Computed values

formula; symmetry; method; result
high-temperature monoclinic BiPO4; -; DFT-r2SCAN; "ε∞ 3.79; ε_ionic 18.7; refractive index 1.95; n_max − n_min 0.118; reflectivity below the band gap 0.103; electronic contribution to the polarizability 9.38 Å³ per formula unit"
rhombohedral Sr3YIrO6; R-3c; DFT-HSE06; "ε∞ 4.12; refractive index 2.03; n_max − n_min 0.171; reflectivity below the band gap 0.116; electronic contribution to the polarizability 19.2 Å³ per formula unit"
tetragonal Ag3PSe4; I-42m; DFT-HSE06; "ε∞ 7.44; refractive index 2.73; n_max − n_min 0.007; reflectivity below the band gap 0.215; electronic contribution to the polarizability 32.1 Å³ per formula unit"
tetragonal Sr4CaAu2O8; I4/mmm; DFT-r2SCAN; "ε∞ 4.34; ε_ionic 14.9; refractive index 2.08; n_max − n_min 0.149; reflectivity below the band gap 0.124; electronic contribution to the polarizability 27.6 Å³ per formula unit"